DFT results

At the PBE0-D3(BJ)//ωB97X-D3(BJ) level, dissociative electron ionisation of an isolated BCl₂(PH₃) molecule into BCl₂⁺, neutral PH₃ and 2 outgoing electrons (remark: not checked against measurements) shows a 0 K thermochemical limit for the reaction of 8.47 eV.

According to CCSD(T)//PBE0-D3(BJ), the gas-phase reaction V(NtBu)(OH)3 → V(NtBu)(OH)2 + OH (remark: not checked against measurements) has a reaction enthalpy for bond cleavage at 298 K of 404.7 kJ mol⁻¹.

At the RPBE level, interstitial hydrogen at the (221)[11̄0] Σ9 symmetric tilt grain boundary of CsCl-type NiAl (one solute atom per 0.74 nm²) (remark: not checked against measurements) shows an E_seg at the most stable site, relative to a bulk NiAl interstitial site (negative = bound) of -0.52 eV.

According to DFT (r2SCAN), a Ga atom (bonded to 4 O; to 5 O without the defect; 3.71 Å from the defect) at an O vacancy (charge +2; the missing O was bonded to 1 Ga and 3 Zn; nearest metals Zn at 2.0 Å, Zn at 2.3 Å, Zn at 2.5 Å, Ga at 3.2 Å and Ga at 3.2 Å) in amorphous oxide of Ga and Zn in the atomic ratio 1:1 (remark: not checked against measurements; a learned potential made the glass; includes a lasting rearrangement of the glass; without the cell's charged background, about 0.2 eV higher per unit of positive charge; with the core hole its sign may differ) has an initial-state Ga 1s core-level shift (CLS) from the mean Ga binding energy in the defect-free film of 0.33 eV and a Ga 1s BE shift (initial state only, same atom, defective minus pristine) of 0.23 eV.